Calculated properties

GGA-PBEsol predicts that Zr3In2Al (No. 123) has a bulk modulus B0 of 106 GPa.